DFT results

According to r²SCAN, SrPd2Si2 (#129) has an average volume per atom of 18.5 Å^3/atom.
At the r²SCAN level, Sc6PdAs2S3 (C2/m) shows an interband part of Im ε(ω) at a photon energy of 0.5 eV of 50, an interband part of Im ε(ω) at a photon energy of 0.75 eV of 33, an interband part of Im ε(ω) at a photon energy of 1 eV of 24, an interband part of Im ε(ω) at a photon energy of 1.25 eV of 17, an interband part of Im ε(ω) at a photon energy of 1.5 eV of 11 and an interband part of Im ε(ω) at a photon energy of 2 eV of 8.4.